Sr6Bi3O [Cmc21], (111) surface by r2SCAN+rVV10 → surface energy σ 0.53 J/m2